Hf3PSe3 (Pm-3m) | r²SCAN+rVV10 | calculated density 9.07 g/cc | decomposition energy ΔE_d (compound minus competing phases) 179 meV/atom | cohesive energy 5.85 eV per atom | electronic DOS g(E_F) 0.38 per eV per atom
Sr2La2O5 (Cmce) | HSE06 hybrid DFT | static dielectric constant ε_0 32.0
Ba3(BO3)As (P63/mmc) | r²SCAN0 | E_f -2.60 eV per atom
LiGaTeS (I2_12_12_1) | r2SCAN meta-GGA | elastic shear modulus 20 GPa | modulus of elasticity 50 GPa